Simulation summary

Compound, System, Method, Work function Φ [eV], observed
khatyrkite (Al2Cu), "(101) surface plane, 9.4 Å thin film", PBE+D4, 4.7, -
rhombohedral Sb, "(0001) surface plane, 7.4 Å thin film", GGA-PBEsol, 4.5, "Sb (rhombohedral, R-3m): work function 4.55 eV"